DFT results

HSE06 hybrid DFT run on a Ge dangling bond (backed by two Si and one Ge) near the interface of SiO2 on relaxed Si0.25Ge0.75(001), 0.9 Å into the Si0.25Ge0.75 from interface 1, total charge +1, reaction: Ge-H + H on an anion → bare Ge + H2 (remark: one path at one site in one model; the reactants have a lower arrangement; this method missed its lab check) finished: energy of the initial state relative to the neutral dangling bond alone, H2 in the gas and a hole at the valence edge of Si0.25Ge0.75 = 0.53 eV